## Y₄GeS₃ (I4/mmm), (101) surface, YS termination above YS and YGe and, on the other side, YS termination above YGe
DFT (r2SCAN) results
mean surface energy: 1.05 J/m²
mean tensile surface stress averaged over directions: 0.8 N/m